Computed values

| formula | symmetry | case | method | remark | result | measured |
|---|---|---|---|---|---|---|
| B<sub>3</sub>As<sub>2</sub>Sb(11-20) surface | P3m1, no. 156 | film thickness 7.0 Å | r²SCAN | - | electron affinity 4.64 eV | - |
| NiAgIn<sub>3</sub>(11-20) surface | P3m1, no. 156 | film thickness 4.6 Å | GGA-PBEsol | - | WF 4.21 eV | - |
| δ′-LiAl<sub>3</sub>(3 1 1) surface | - | film thickness 12.1 Å | PET-OMat-S (machine-learned potential) | - | surface formation energy 0.89 J/m2 | - |
| Hf<sub>3</sub>SnSe<sub>8</sub> | P-3m1, no. 164 | - | r2SCAN+rVV10 | - | formation energy from the elements -1.23 eV/atom | - |
| 4H-zinc monosulfide | - | Sb at the Zn position (site 1 of 2), on 1 of 16 sublattice sites | LDA | - | total magnetic moment per cell 0.926 Bohr magnetons; max. atomic spin moment m<sub>s</sub> 0.468 Bohr magnetons | - |
| rutile-type zirconium(IV) oxide | P4<sub>2</sub>/mnm, no. 136 | - | GGA-PBE | - | calculated max. energy gap near E<sub>F</sub> 3.480 eV; calculated energy gap between occupied and unoccupied states 3.480 eV | ZrO2 (phase not stated): band gap = 5.8 eV |
| SrTaNO2 | Pmc21 | (010) surface, 5.7 Å film | r²SCAN | doubtful: it includes the strain energy of another functional's geometry | surface formation energy 1.33 J/m2 | - |
| SnSSe | P2/m, no. 10 | two-dimensional crystal, 2L | HSE06@PBE | - | calculated minimum direct band gap 1.625 eV | - |
| TiO<sub>2</sub> (titanium(IV) oxide) | - | slab model of the (100) surface, approx. thickness 14 Å, Se instead of the outermost O | GGA-PBE | - | WF 5.55 eV | - |
| Al3BP4 | P-43m | - | HSE06 | - | calculated band-gap energy 1.84 eV | - |
| Mg<sub>2</sub>AgZn(1 1 0) surface | Fm-3m, no. 225 | film thickness 14.1 Å | PET-OMat-S (machine-learned potential) | - | surface formation energy 0.69 J/m2 | - |
| Ir<sub>4</sub>ZnAlB<sub>4</sub> | C2/m, no. 12 | neutral H interstitial defect, periodic cell with 30 atoms | PW91 | - | N(E) within ~0.4 eV of E<sub>F</sub> 0.212 states/eV per atom | - |